Calculated properties

- Tl$_2$Ti$_2$O$_7$ (thallium titanium oxide) (C2/m, #12): r²SCAN orientationally averaged electronic relative permittivity ε$_r$,∞ 4.918, n$_{avg}$ (long-wavelength limit, mean over directions) 2.218
- Mg$_2$Co$_3$Ga intermetallic (R-3m, #166), +1% biaxial strain parallel to (0001): LDA (VWN) electronic density of states near the Fermi level (within about 0.2 eV) 1.052 states/eV per atom, spin polarization near the Fermi level -57.92 %, maximum local spin moment 1.207 Bohr magnetons
- YNaO$_2$ (yttrium sodium oxide) (C2/m, #12): SCAN+rVV10 enthalpy of formation -3.17 eV per atom
- Mg$_2$CdHgTe$_4$ (magnesium cadmium mercury telluride) (Pm, #6): r²SCAN0 calculated E$_g$ 2.34 eV
- Hf$_3$TiIn intermetallic (Imm2, #44), +3% [100] uniaxial strain, lateral dimensions fixed: MACE-MPA-0 (machine-learned potential) elastic strain energy 7.912 meV/atom, uniaxial tensile stress (negative in compression) 3.733 GPa
- LiSc2TaO6 (R3): WC enthalpy of formation -3.34 eV per atom
- Mg$_7$ZnGe$_4$ (magnesium zinc germanide) (P-43m, #215): PET-OMAD-S (machine-learned potential) Debye temperature Θ$_D$ from the average sound velocity 365.2 K
- Sc$_2$YGaN$_4$ (scandium yttrium gallium nitride) (C2/m, #12): r²SCAN enthalpy of formation -1.52 eV per atom
- NbNiGe (I4/mmm): HSE06 (remark: doubtful: it includes the strain energy of another functional's geometry) enthalpy of formation -0.52 eV per atom
- Pb$_2$Ge$_7$Si (Cm, #8): r²SCAN mean nearest-neighbour (NN) distance of lead for a coordination number of 4 2.699 Å
- RhPd$_2$Sn intermetallic (P4/mmm, #123): HSEsol (remark: without LO-TO splitting) highest-frequency Γ mode without LO–TO splitting 227 cm^-1
- InAl$_4$P$_5$ (indium aluminum phosphide) (Cm, #8): r²SCAN orientationally averaged electronic relative permittivity ε$_r$,∞ 7.730, n$_{avg}$ (long-wavelength limit, mean over directions) 2.780
- Ti$_3$Ir$_2$Pd intermetallic (P4/mmm, #123): vdW-DF-cx electronic density of states near the Fermi level (within about 0.2 eV) 1.135 states/eV per atom
- Ta$_3$Cr intermetallic (P4/mmm, #123): LDA cell volume per atom 15.6 Å³/atom
- CuYSSe (P3m1, #156): PBEsol (remark: without LO-TO splitting) highest-frequency Γ mode without LO–TO splitting 323 cm^-1
- ScPd$_5$P (scandium palladium phosphide) (P4/mmm, #123): PBEsol electronic density of states near the Fermi level (within about 0.2 eV) 0.242 states/eV per atom, Voigt–Reuss–Hill shear modulus 67.13 GPa, VRH-averaged elastic modulus E 179.3 GPa, elastic constant C$_{11}$ 257.1 GPa, elastic constant C$_{12}$ 168.9 GPa, elastic constant C$_{13}$ 124.5 GPa
- HfAuGa intermetallic (F-43m, #216): GW (G₀W₀@r²SCAN) calculated smallest direct gap 1.411 eV
- Ag$_2$SiS$_3$ (Cc, #9): r²SCAN+D3(BJ)-ATM electron band mass 0.23 m_0
- NaAg4I5 (I4/mmm): EV93 orientationally averaged electronic relative permittivity ε$_r$,∞ 5.650, n$_{avg}$ (long-wavelength limit, mean over directions) 2.377, optical anisotropy Δn (n$_e$ − n$_o$) -0.022
- Ga$_2$CaSiN$_4$ (I-42m, #121): OFR2 enthalpy of formation -0.93 eV per atom
- K$_3$BO$_3$ (P6$_3$/m, #176): PBEsol lowest ω$_{opt}$(Γ) (< 0 if imaginary) 62.91 cm^-1, orientationally averaged electronic relative permittivity ε$_r$,∞ 2.090, n$_{avg}$ (long-wavelength limit, mean over directions) 1.446
- CsRbZn$_2$Bi$_2$ intermetallic (P4mm, #99): r²SCAN electronic density of states near the Fermi level (within about 0.2 eV) 0.138 states/eV per atom
- Hf$_4$S$_5$Te$_3$ (Pm, #6), uniaxial strain ε = +1.6% along [100]: HISS+SOC (remark: doubtful) calculated E$_g$ 0.46 eV
- Cu$_2$GeS$_2$Te (Imm2, #44), uniaxial strain ε = +1% along [010]: PBEsol elastic strain energy 0.608 meV/atom, uniaxial tensile stress (negative in compression) 0.955 GPa